Simulation summary

2H-Si₀.₅Ge₀.₅, under an applied pressure of 2 GPa; r2SCANh; calculated E_g: 1.06 eV; vs measured: Si0.5Ge0.5 (alloy, amorphous): optical gap = 1.43 eV (film, hydrogenated a-Si,Ge:H, about 50 at.% Ge, magnetron sputtered, Tauc plot)